First-principles data

| Formula | Space group | System | Functional | Result |
|---|---|---|---|---|
| Pt$_5$Tl | Cmmm, No. 65 | - | DFT (r2SCAN) | a-axis lattice constant 4.095 Å; length of lattice vector b 12.03 Å; c lattice constant 3.963 Å; density 20.08 g/cm^3; mean nearest-neighbor separation 2.793 Å |
| Si$_5$C | P-6m2, No. 187 | -3% uniaxial deformation along [1-100] | WC | electronic DOS in a window of about ±0.4 eV centered on the Fermi energy 0.135 states/eV per atom |